DFT results

ordered Mg0.25Zn0.75O [P3m1], -3% uniaxial deformation along [0001]; GGA-PBE; V/N 12.3 Å³ per atom
8H-SiC, input structure: variant 1 in space group P63mc; GGA-PBEsol; a-axis lattice constant 3.081 angstrom; lattice parameter c 20.15 angstrom; density 3.216 g/cm3; mean NN distance 1.887 angstrom; minimum Si–neighbor distance d_min 1.886 angstrom; vs experiment: a = 3.079, c = 20.147 Å (8H); SiC (hexagonal, P63mc): density 3.2 g/cm³ (300 K)
ordered Hf0.5Zr0.25Ti0.25O2 [Cmmm]; r²SCAN; a-axis lattice constant 6.749 angstrom; lattice parameter b 6.751 angstrom; lattice parameter c 6.328 angstrom; density 7.188 g/cm3; mean NN distance 2.021 angstrom
HfZr3O8 [P-4m2], +2.25% biaxial strain in the (100) plane; GGA-PBE; E_strain 7.508 meV/atom; average of the two in-plane principal stresses (tension taken as positive) 4.581 GPa
W4SSe6Te [Cm], -2.25% biaxial strain in the (100) plane; r2SCAN+D3(BJ); maximum distance from W to its first-shell neighbors 2.696 angstrom; perpendicular strain ε⊥ along the (100) normal 1.033 %
TiSn3Te8 [R-3m]; LAK (remark: doubtful: it includes the strain energy of another functional's geometry); heat of formation -0.15 eV/atom
ordered Sn0.5Ge0.5O2 [P21/c], ε_biax = +0.5% in the (001) plane; GGA-PBE; a-axis lattice constant 5.569 angstrom; lattice parameter b 4.717 angstrom; lattice parameter c 5.546 angstrom; density 6.310 g/cm3; mean NN distance 1.937 angstrom; shortest Ge–neighbor distance in the first coordination shell 1.892 angstrom
ordered In0.5Al0.5P0.5As0.5 [Pmm2], -4.5% biaxial strain in (001), no Poisson relaxation; HSE06@PBE; calculated VBM–CBM gap 1.44 eV
CdSiN2 [P3m1], on the lattice of ZnSiN2; optB88-vdW (remark: without LO-TO splitting); maximum zone-center phonon frequency (no LO-TO splitting) 1216 cm-1
SnWO5 [Cc], -3% [010] uniaxial strain, lateral dimensions fixed; r²SCAN; mean NN distance 1.873 angstrom; shortest Sn–neighbor distance in the first coordination shell 1.943 angstrom; maximum distance from Sn to its first-shell neighbors 2.223 angstrom
Sr2RuNbO6 [P4/mmm], -2% uniaxial deformation along [001]; GGA-PBEsol; V/N 12.3 Å³ per atom
ordered Mg0.2Cd0.4Zn0.4O [C2/m], -2.25% uniaxial deformation along [100]; GGA-PBE; a-axis lattice constant 9.776 angstrom; lattice parameter b 4.580 angstrom; lattice parameter c 7.107 angstrom; density 6.645 g/cm3; mean NN distance 2.124 angstrom; shortest Zn–neighbor distance in the first coordination shell 2.094 angstrom